| Formula | Space group | Case | Method | avg. 1NN radial relaxation around the defect (+ outward, − inward) [Å] | max. displacement of host atoms [Å] |
|---|---|---|---|---|---|
| Ti$_4$CoPd | P4/mmm | neutral vacancy on the Ti sublattice (V$_{\mathrm{Ti}}$) (14-fold site), 24 atoms per supercell | r2SCAN | -0.020 | 0.095 |